DFT results

Compound, Space group, Case, Method, Result
3C-carborundum, -, Ga atom occupying a C lattice site, DD-RSH-CAM, "distance from the Ga atom to its nearest neighbour, Si (charge 0) 2.16 Å; displacement of the Ga atom from the lattice site (charge 0) 0.07 Å; distance from the Ga atom to its nearest neighbour, Si (charge -1) 2.16 Å; displacement of the Ga atom from the lattice site (charge -1) 0.00 Å"
Si (elemental silicon), -, substitutional Ga, HSE06, "distance from the Ga atom to its nearest neighbour, Si (charge 0) 2.37 Å; displacement of the Ga atom from the lattice site (charge 0) 0.03 Å"
zinc-blende GeSi, F-43m, Ga on Ge's site, DD-RSH-CAM, "distance from the Ga atom to its nearest neighbour, Si (charge 0) 2.38 Å; displacement of the Ga atom from the lattice site (charge 0) 0.00 Å"